Simulation summary

* In-Ga-Zn oxide (amorphous, 4:2:3 metal atomic ratio), O atom (neighbours Ga at 1.90 Å (which has 3 O), In at 2.07 Å (5 O), In at 2.33 Å (6 O), In at 2.40 Å (5 O); 2.42 Å from the defect) at an O vacancy (charge 0; the missing O was bonded to 2 In and 1 Ga; nearest metals Ga at 1.6 Å, In at 1.8 Å, In at 1.9 Å, In at 3.1 Å and Ga at 3.3 Å): DFT (r2SCAN) (remark: not checked against measurements; a learned potential made the glass; with the core hole its sign may differ) initial-state O 1s binding-energy shift (relative to its element's mean in the defect-free film) 0.46 eV, initial-state O 1s binding-energy shift (relative to the same atom without the defect) 0.20 eV
* monoclinic hafnium(IV) oxide, substitutional tin on the hafnium site next to hydrogen at an interstitial site (Sn(Hf)–Hᵢ), defect charge +1, C1 point symmetry: DFT (r2SCAN) bond length H-O (at the defect) 0.978 Å, distance H···O (to the nearest acceptor that the defect's H faces) 1.983 Å, net spin moment 0 μB
* 4H-carborundum [P6₃mc], substitutional boron on the carbon site next to substitutional boron on the silicon site (BC–BSi), 4H polytype, charge -1, spin 1/2, on the hexagonal site of Si and the quasi-cubic site of C, about Cs symmetry, nucleus: Si with 4 C at 1.88 to 1.90 Å, 4.65 Å from the atom with the most spin, mean of 2 alike: hybrid DFT (HSE06) (remark: the isotropic part lacks core polarization) isotropic ²⁹Si hyperfine coupling a -22.1 MHz, axial ²⁹Si hyperfine coupling b (A∥ = a + 2b) -3.87 MHz
* isolated Cu adatom on 1 ML pseudomorphic Ni/Cu(111): transition-state theory on RPBE with PBEsol's prefactor (remark: not checked against measurements; the added element's arrangement is assumed; only a scale, as the barrier is under 3 kT) rate per path of hopping in the easiest direction (25 °C) 2.4e+11 s⁻¹, rate per path of hopping in the easiest direction (100 °C) 3.7e+11 s⁻¹, rate per path of hopping in the easiest direction (250 °C) 6.1e+11 s⁻¹, rate per path of hopping in the easiest direction (400 °C) 8e+11 s⁻¹
* dissociative (e,2e) reaction of gas-phase SnF₃Cl leading to neutral SnF₂Cl and the F⁺ ion: r²SCAN-D4//ωB97X-D3(BJ) (remark: not checked against measurements) thermochemical threshold energy at 0 K 22.02 eV
* gaseous YCp2, name: bis(cyclopentadienyl)yttrium: binary-encounter-Bethe (BEB) theory on Hartree-Fock orbitals with an ωB97M-V threshold (remark: not checked against measurements; Hartree-Fock's electronic state may differ from DFT's) electron-impact ionization rate coefficient (Maxwellian electrons, kT = 2 eV) 5.9e-15 m³/s, electron-impact ionization rate coefficient (Maxwellian electrons, kT = 3 eV) 2e-14 m³/s, electron-impact ionization rate coefficient (Maxwellian electrons, kT = 5 eV) 6.9e-14 m³/s, electron-impact ionization rate coefficient (Maxwellian electrons, kT = 10 eV) 2.4e-13 m³/s
* gas-phase reaction Mo(CO)5 + Si(OH)(OSiH3)3 → MoH(OSi(OSiH3)3)(CO)5, second reactant: a molecular model of a lone silanol; surface modeled: silica: transition-state theory with Eckart tunneling on r²SCAN-D4//ωB97X-D3(BJ) (remark: not checked against measurements) log10 of the rate constant in cm³ molecule⁻¹ s⁻¹ (100 °C, high-pressure limit) -24.8, log10 of the rate constant in cm³ molecule⁻¹ s⁻¹ (200 °C, high-pressure limit) -23.1, log10 of the rate constant in cm³ molecule⁻¹ s⁻¹ (300 °C, high-pressure limit) -22.0, log10 of the rate constant in cm³ molecule⁻¹ s⁻¹ (400 °C, high-pressure limit) -21.2
* gas-phase DEA channel Ge(SiH₃)₂ + e⁻ → Ge(SiH₃)⁻ + SiH₃: ωB97M-V//ωB97X-D3(BJ) (remark: not checked against measurements) thermochemical threshold energy at 0 K 0.93 eV
* the gas-phase reaction CF2CCHC(CF2)OH → CF2CCCCF2 + H2O: rev-vdW-DF2//PBE0-D3(BJ) (remark: the same calculation in ωB97M-V missed its lab check on main-group barriers) activation enthalpy at 298 K (one step) 305.9 kJ/mol
* a free-standing (001) film of 6 cation layers cut from polar orthorhombic (Pca21) Hf0.5Zr0.5O2, polar axis c, Hf and Zr in alternate planes, with 1 × (Cl⁻ added on the positive face and H⁺ added on the negative face) per 26 Å² cell: one-shot HSE06 on r²SCAN+rVV10 orbitals and geometries (remark: not checked against measurements; rough, as the bare film leaves this phase) energy change from the bare film (per pair of charges put on the faces, taking up HCl, negative if favorable) -1.049 eV
* Σ17(410)[001] STGB in bcc Ta: DFT (r2SCAN) radius of the largest interstitial hole, to the nearest nucleus 2.31 Å
* gas-phase dissociation Si(OH)(OtBu) → Si(OtBu) + OH: B2GP-PLYP-D3(BJ)//ωB97X-D3(BJ) (remark: not checked against measurements) bond dissociation energy at 0 K 5.27 eV
* magnesium aluminium oxide spinel, substitutional hafnium on the aluminum site (HfAl): hybrid DFT (HSE06) distance from the Hf atom to its nearest neighbour, O (charge +1) 2.06 Å, displacement of the Hf atom from the lattice site (charge +1) 0.00 Å, distance from the Hf atom to its nearest neighbour, O (charge 0) 2.07 Å, displacement of the Hf atom from the lattice site (charge 0) 0.01 Å, distance from the Hf atom to its nearest neighbour, O (charge -1) 2.13 Å, displacement of the Hf atom from the lattice site (charge -1) 0.26 Å
* a shorted capacitor of polar (Pca21) Hf0.5Zr0.5O2 (001) between W(110) electrodes, 8 cation planes thick, ordered alloy, bcc W strained to fit the film, abrupt single-domain model, polarization counted from cubic fluorite, with Al in place of all the outermost cations and 1/2 O removed for each outermost cation at its top interface, polarized toward the top interface: r²SCAN+rVV10 (remark: not checked against measurements) out-of-plane electric field in the film (negative if it opposes the polarization) -0.8 MV/cm
* In-doped wurtzite GaN with In on 8.33% of cation sites, stress-free, Ga₄₄In₄N₄₈ SQS supercell, one configuration, monodomain: r²SCAN+rVV10 (remark: not checked against measurements) elastic constant C11 348 GPa, elastic constant C12 135 GPa, elastic constant C13 99 GPa, elastic constant C33 382 GPa, elastic constant C44 91 GPa
* Ge-Si oxidation reaction of Ge(OH)₃-SiH₃ (a molecular model of SiGe) with aqueous peroxyacetic acid, multistep oxidation in 1 M etchant with 3 extra explicit solvent waters: ωB97M-V/SMD//B3LYP-D4 (remark: this method missed its lab check; ωB97M-V's barriers for Ge and SiGe are far above those from measured etch rates) gas-phase electronic part of the Gibbs energy barrier at 25 °C -3.7 kJ/mol, continuum solvation part of the Gibbs energy barrier at 25 °C 17.8 kJ/mol, zero-point part of the Gibbs energy barrier at 25 °C 3.2 kJ/mol, thermal enthalpy part of the Gibbs energy barrier at 25 °C -4.8 kJ/mol, entropic (-TΔS) part of the Gibbs energy barrier at 25 °C 62.8 kJ/mol